amorphous CaMgSi2O6, reaction Mg-O + HF → Mg-F + H-O of one molecule with one Mg-O bond, mean over 3 typical bonds by PBE0-D3(BJ) on r²SCAN+rVV10 geometries (remark: the same calculation in r2SCAN+rVV10 missed its lab check on reaction energies; a learned potential made the glass; the search is unsure in glasses with a metal; many such bonds gave no path; at some sites the attacked bond doesn't fully break) => energy of reaction from the separated gas molecule and glass, negative when energetically favored -0.43 eV
Si(100)-(2×1), with one F on each dimer atom, etch step F(g) → F (on its neighbour Si), with the surface's Si-Si parted (the first reaction of F• near the Ge-Si back bond of (*Si)2(*SiF)GeF; Ge in place of the reacting Si atom), 1.18 nm² cell by rev-vdW-DF2//r²SCAN+rVV10 (remark: not checked against measurements) => reaction energy ΔE$_{r}$ from the isolated reactants to the product -3.59 eV
Si0.5Ge0.5(100)-(2×1), with one Cl on each dimer atom, etch step (*Ge)2(*SiCl)GeCl → the surface without it + GeCl2(g) (GeCl2 leaving, with its neighbour's Cl), at a site where one Ge atom starts bonded to Cl at 2.16, Ge at 2.44, Ge at 2.45, Si at 2.47 Å, 1.22 nm² cell by r²SCAN+rVV10 (remark: this method missed its lab check on desorption; for the first to leave a perfect terrace; one random arrangement of the alloy) => ΔE$_{rxn}$ (to separated products) 4.74 eV
dissociation of adsorbed CH$_{2}$NH into CHNH* and H* on Al-terminated ZrAl$_{3}$(110) (D0₂₃ structure) by RPBE//rev-vdW-DF2 (remark: not checked against measurements) => reaction energy for separately adsorbed reactants and products 0.14 eV
Ru(OH)* + H* → Ru* + H$_{2}$O* on RuAl(110) (mixed Al/Ru termination) by r²SCAN+rVV10//rev-vdW-DF2 (remark: this method puts whole depositions too far uphill; the slab's lower magnetic state isn't used) => reaction energy for separately adsorbed reactants and products 1.04 eV
H loss from cyclo[CCCH$_{2}$CH$_{2}$CCH(O)CH$_{2}$CH$_{2}$]* to the surface, giving cyclo[CCCH$_{2}$CH$_{2}$CH(O)CCH$_{2}$CH]* + H*, on Ir(100) by rev-vdW-DF2 (remark: not checked against measurements) => reaction energy for separately adsorbed reactants and products -0.27 eV
α-cristobalite SiO2(101) with 4.9 single silanols per nm², reaction O-Mg(C5H5)* + N2H4 → O-Mg(NHNH2)* + CpH (co-reactant's ligand exchange; following O-H* + MgCp2 → O-Mg(C5H5)* + CpH; the grafted Mg is bonded to one O and one OH of the surface), 1.63 nm² cell by RPBE//r²SCAN+rVV10 (remark: not checked against measurements; other bonds change too) => reaction energy after byproduct desorption, relative to the separated reactants 0.30 eV, pre-desorption reaction energy E$_{rxn}$ (vs. separated reactants) 0.00 eV, energy change on desorption of the product molecule (adsorbed → gas) 0.31 eV
the reaction O2* → 2 O* on Ru(10-15) precovered with 0.6 cymene per nm², 1.69 nm² cell, cymene: p-cymene by RPBE//rev-vdW-DF2 (remark: not checked against measurements; an adsorbed state may be short-lived; it may split as it lands; the search may have missed a lower arrangement of the layer) => reaction energy for separately adsorbed reactants and products -3.52 eV